amorphous HfO2 with 6.7 F per nm², O atom (bonded to H and C; donating an H bond to F) of intact adsorbed acetic acid, coverage 0.84 per nm² / r2SCAN on r2SCAN+rVV10 geometries (remark: one small patch, and a learned potential made the glass; the surface is metastable, as it has a lower form; at best metastable, as a reacted form is lower; a bond of the surface opens) / Bader charge of O (ground state) -1.23 e / Bader charge of O (with the core hole, counting its charge) -0.72 e / adsorbate's gain of Bader electrons with the core hole (which overstates the charge transfer) 0.14